DFT results

aluminum carbide (Al13C2) in #166 by DFT-PBEsol → DOS near EF (about ±0.4 eV) 0.326 states/eV per atom, VRH shear modulus G 19.25 GPa, modulus of elasticity (Hill average) 52.87 GPa, elastic tensor component C11 90.85 GPa, elastic tensor component C12 53.17 GPa, elastic tensor component C13 54.24 GPa
Ge4Si5C3 in P3m1, +1.6% biaxial strain in the (0001) plane by r2SCAN-L → DOS near EF (about ±0.4 eV) 0.091 states/eV per atom
Zr-Pt-Co compound ZrPt5Co2 in #139, opposite spins on successive (100) layers by DFT-r2SCAN → DOS near EF (about ±0.4 eV) 0.529 states/eV per atom, largest local magnetic moment (spin contribution) 2.182 μ_B, total energy with respect to the ferromagnetically initialised solution 70.67 meV per Co atom
Cr-Fe-Pt compound Cr6FePt5 in #71, constrained to the Cr6FeCo5 lattice by DFT-PBEsol (remark: doubtful: a control may not isolate what it is meant to, or may not be quite as described) → DOS near EF (about ±0.4 eV) 1.260 states/eV per atom, spin polarization around the Fermi energy 2.40 %, largest local magnetic moment (spin contribution) 0.327 μ_B
In3N2Sb in #157, -1% uniaxial deformation along [0001] by vdW-DF2 → DOS near EF (about ±0.4 eV) 0.226 states/eV per atom
As2BaMn2O in #123, up-up-down magnetic order by DFT-r2SCAN → DOS near EF (about ±0.4 eV) 0.389 states/eV per atom, spin polarization around the Fermi energy 3.10 %, largest local magnetic moment (spin contribution) 3.592 μ_B, energy relative to the ferromagnetically initialized state -5.904 meV per Mn atom
SSe9Sn3W2 in #156 by rev-vdW-DF2 → DOS near EF (about ±0.4 eV) 0.317 states/eV per atom
titanium nickel germanide (TiNi3Ge2) in #194, -0.8% uniaxial deformation along [0001] by DFT-r2SCAN → DOS near EF (about ±0.4 eV) 0.675 states/eV per atom, ΔE vs. the undeformed cell 0.523 meV atom⁻¹, applied uniaxial stress (σ > 0 for tension) -1.748 GPa